Compound, Space group, System, Method, Result
Sr2MgS2I2, "I4/mmm, tetragonal", -, HSE06, formation energy from the elements -1.88 eV atom⁻¹
BSi2As, I-42d, "(110) surface, 9.0 Å film", r2SCAN, surface energy 1.69 J m-2